Computed values

PBE run on alpha-alane (AlH3), -1.6% biaxial strain in the (0001) plane finished: energy relative to the unstrained cell = 0.689 meV/atom, mean in-plane stress, positive in tension = -0.860 GPa
PET-OMat-S (machine-learned potential) run on In4P3Sb in Cm (remark: without LO-TO splitting) finished: highest zone-center phonon = 304 cm-1